First-principles data

r2SCAN run on Zn at the Σ3 (110) twist grain boundary in bcc Mo, most stable site, one solute atom per 0.84 nm² finished: solute-to-nearest-Mo distance for the Zn solute = 2.69 Å, Bader charge of the Zn solute = -0.20 e, Voronoi cell volume of the Zn solute = 15.8 Å3